We ran r²SCAN+rVV10 on neutral nickel on the antimony site in half-Heusler ScNiSb (24-atom host supercell) (remark: doubtful) and found that its net magnetic moment of the simulation cell (spin only) is 1 μB and its largest single-site spin moment (m_max) is 0.845 μB.
We ran vdW-DF-cx on rock-salt magnesium monosulfide and found that its calculated maximum gap around the Fermi energy is 2.888 eV and its calculated electronic gap between occupied and empty levels is 2.888 eV.
When neutral indium on the antimony site (site 4 of 6) in In5Al3P2Sb6 [Pm] (32-atom host supercell) is calculated with r²SCAN+D4 (remark: doubtful: the moment doesn't fit the electron count, so bands are partly filled on this k-mesh), the net magnetic moment of the simulation cell (spin only) is 0.587 μB and the largest single-site spin moment (m_max) is 0.037 μB.
We ran B3LYP on Sc2InAlN4 [Pmm2] and found that its calculated maximum gap around the Fermi energy is 2.804 eV and its calculated electronic gap between occupied and empty levels is 2.804 eV.
We ran PET-OMat-S (machine-learned potential) on a (010) slab of SnS (stannous sulfide) [Pnma] (8.0 Å thick film) and found that its surface energy is 0.29 J m⁻².
When the (0001) surface of corundum-type In2O3 [R-3c] (7.4 Å film) is calculated with DFT-r2SCAN, the surface energy is 1.29 J m⁻².
When a (11-20) slab of ordered Ge2.5Si0.5C [P3m1] (9.0 Å thick film) is calculated with PET-OMAD-S (machine-learned potential), the surface energy is 0.70 J m⁻².
When a (001) slab of pyrite-type palladium diantimonide (6.5 Å thick film) is calculated with rev-vdW-DF2 (remark: doubtful: it includes the strain energy of another functional's geometry), the surface energy is 0.89 J m⁻².
We ran DFT (LDA) on a 2D sheet of ordered Mg0.5Zn0.5Br2 [C2/m] (2-layer-thick film) and found that its calculated bandgap is 3.23 eV.
When a 2D sheet of Bi2Sb2SeTe5 [Pm] (2-layer-thick film) is calculated with HSE06@PBE (remark: doubtful), the valence band maximum below the vacuum level is 5.14 eV.
We ran DFT-r2SCAN on MgCdSn2Si4O12 [C2] and found that its m_e* is 0.82 mₑ.
We ran HSEsol on a (111) slab of cubic disilver oxide (10.9 Å thick film) and found that its calculated smallest direct gap is 1.473 eV. In experiments on bulk Ag2O (Pn-3m), the band gap is 1.2 eV (approximate value).
When Sn substituting for Al in InAlPAs [Pmm2] (1 in 8) is calculated with PET-OMat-S (machine-learned potential), the substitution energy E_sub is 1.24 eV.
When a (11-20) slab of ordered Cd0.5Zn0.5Se [P3m1] (8.3 Å thick film) is calculated with DFT-PBEsol, the ⟨d_NN⟩ is 2.451 Å, the vertical distance between the film's topmost and bottommost nuclei is 6.897 Å and the minimum atomic pair distance r_min is 2.372 Å.
We ran DFT (LDA) on a 2D sheet of As2Se3 (diarsenic triselenide) [P2_1/c] (1-layer) and found that its m_e* is 0.94 mₑ.
When a (001) slab of SrZnO2 (strontium zincate) [Pnma] (11.3 Å thick film) is calculated with DFT-PBEsol, the ⟨d_NN⟩ is 2.054 Å, the vertical distance between the film's topmost and bottommost nuclei is 9.974 Å and the minimum atomic pair distance r_min is 1.865 Å.
We ran rev-vdW-DF2 on a 2D sheet of 1T-titanium(IV) selenide (3-layer-thick film) and found that its energy of cleavage is 0.40 J m⁻².
We ran DFT-PBE on MgSnPbBr6 [P312] and found that its hole effective mass (harmonic mean over directions) is 0.540 mₑ.
When ordered Sn0.375Si0.125Ge0.5 [P-43m] is calculated with GFN1-xTB (tight binding), the average volume per atom is 26.7 Å³/atom.
We ran DFT-PBEsol on ordered AlP0.5As0.5 [P3m1] and found that its unit-cell edge length a is 3.945 Å and its cell parameter along the c axis is 19.33 Å.
We ran RPBE on a (100) slab of rutile tin(IV) oxide [P4_2/mnm] (9.5 Å thick film) and found that its valence band maximum below the vacuum level is 7.70 eV. Measurements on SnO2 (P42/mnm) find an ionisation energy of 7.9 eV.
When a (001) slab of ordered Hf0.5Ti0.5O2 [C2/m] (6.5 Å thick film) is calculated with PET-MAD-S 1.6 (machine-learned potential), the surface energy is 0.65 J m⁻².
When a (001) slab of GaTa4Se8 [F-43m] (10.3 Å thick film) is calculated with DFT-r2SCAN (remark: doubtful: it includes the strain energy of another functional's geometry), the surface energy is 0.33 J m⁻².
We ran LAK on InGaBi2 [R3m] and found that its density of electronic states g(E) within roughly 0.4 eV on either side of the Fermi level is 0.094 states/eV per atom.